First-principles data

| crystal | space group | case | method | remark | result |
|---|---|---|---|---|---|
| Al3 Ti1 | I4/mmm, #139 | suspended (101)-oriented film, 0.79 nm in thickness,, D022 structure, 9 atomic layers, both faces Al-terminated and cut 0.87 Å above the next Al layer, 300 K, current along [010] | RPBE on rescaled r2SCAN geometries | not checked against measurements | Sharvin conductance per width GSh/W at a Fermi-level offset of -0.2 eV 6.16 G₀/nm; Sharvin conductance per width GSh/W at a Fermi-level offset of -0.1 eV 4.75 G₀/nm; Sharvin conductance per width GSh/W at a Fermi-level offset of +0.1 eV 3.72 G₀/nm; Sharvin conductance per width GSh/W at a Fermi-level offset of +0.2 eV 3.58 G₀/nm |
| amorphous InGaZnO4 generated with a cooling rate of 3 K/ps | - | Ga atom (bonded to 5 O; 3.70 Å from the defect) at an O vacancy holding one H (charge +1; as H on metal; the missing O was bonded to 2 Ga and 1 Zn; nearest metals Ga at 1.8 Å, Ga at 2.0 Å, Zn at 2.7 Å, Zn at 2.9 Å and Zn at 3.2 Å) | r2SCAN meta-GGA | such values missed their lab check; a learned potential made the glass | ⁷¹Ga quadrupole coupling constant (C_Q) 17.9 MHz; asymmetry ηQ of the quadrupole coupling tensor 0.81 |
| the reaction Al(C2H5)3I* + TaI4* → Al(C2H5)2I* + Ta(C2H5)I4* on Al-terminated Al3Ta(110) | - | - | rev-vdW-DF2 | - | transition-state Al–C bond length for the bond being broken 2.62 Å; carbon-tantalum distance in the activated complex (bond being formed) 3.19 Å; modulus of the imaginary harmonic frequency of the transition structure on a rigid slab 41 cm-1; total net Bader charge of the adsorbed species in the TS geometry -2.23 e; ΔZPE‡ (forward) 0.02 eV |
| Cr–Ag pair (neutral atoms, isolated) | - | lowest potential curve found, separated-atom asymptote set to zero | scalar-relativistic LDA | not checked against measurements | interatomic potential energy U(r) at r = 0.6 Å 1009.3 eV; interatomic potential energy U(r) at r = 0.7 Å 558.4 eV; interatomic potential energy U(r) at r = 0.8 Å 324.9 eV; interatomic potential energy U(r) at r = 0.9 Å 197.8 eV; interatomic potential energy U(r) at r = 1 Å 124.1 eV; interatomic potential energy U(r) at r = 1.1 Å 79.04 eV |